Computed values

Ir3NiGe4 in Pm was studied in r2SCAN, where its absorptive part ε2 of the interband dielectric function averaged from 800 to 2500 nm equals 18. ZnAu3Sr2Sb4 in P-4m2 was studied in r²SCAN+rVV10, where its absorptive part ε2 of the interband dielectric function averaged from 800 to 2500 nm equals 14.